Simulation summary

With PET-OMat-S (machine-learned potential), we obtain for Ca2Si3O8 in C2/m a cell volume per atom of 10.7 Å³/atom.